Computed values

Crystal & System & Method & Remark & Result \\
\hline
reaction Ir(CH2CH)(acac)* → Ir(acac)* + CH2CH* on Ir(100) & acac: acetylacetonate & harmonic transition-state theory on RPBE//rev-vdW-DF2 & - & 200 °C forward rate constant, log10(k/s⁻¹) 8.9; 300 °C forward rate constant, log10(k/s⁻¹) 9.8; 400 °C forward rate constant, log10(k/s⁻¹) 10.5; log₁₀(k_−1/s⁻¹), reverse step, per site with θ = 1 for each reacting adsorbate, T = 300 °C 7.9 \\
reaction Mo((CH$_{3}$)$_{3}$CN)2(N(CH$_{3}$)$_{2}$)2* → Mo((CH$_{3}$)$_{3}$CN)2(CH$_{3}$NCH$_{2}$)(N(CH$_{3}$)$_{2}$)* + H* on Mo(110) precovered with 4.6 CO per nm² & periodic surface cell of 1.75 square nanometres & harmonic transition-state theory on r2SCAN+rVV10//rev-vdW-DF2 & the same calculation in rev-vdW-DF2 missed its lab check on clean surfaces' barriers; may be too fast, as any rise to the separated fragments isn't counted & 200 °C forward rate constant, log10(k/s⁻¹) 9.4; 300 °C forward rate constant, log10(k/s⁻¹) 10.1; 400 °C forward rate constant, log10(k/s⁻¹) 10.6 \\